Calculated properties

Task: estimate the r2SCAN+rVV10 result for t-KNbO3, 180° domain wall, (100) wall plane (at -2% biaxial strain perpendicular to the polar axis) (remark: this method missed its lab check).
Answer: tanh-profile domain wall width, 2ξ 2.0 Å

Task: estimate the r2SCAN+rVV10 result for t-BaTiO3, 180° domain wall, (100) wall plane (at -2% biaxial strain perpendicular to the polar axis) (remark: this method missed its lab check).
Answer: tanh-profile domain wall width, 2ξ 2.2 Å

Task: estimate the r²SCAN result for the 180° domain wall on (10-10) in R3c LiNbO3 (X-wall configuration, biaxial strain η = +1% in the plane perpendicular to the spontaneous polarization).
Answer: tanh-profile domain wall width, 2ξ 2.2 Å

Q: What does GGA-PBEsol give for t-PbTiO3, 180° domain wall, (110) wall plane (at -1% biaxial strain perpendicular to the polar axis) (remark: the same calculation in r2SCAN+rVV10 missed its lab check)?
A: The tanh-profile domain wall width, 2ξ is 2.4 Å.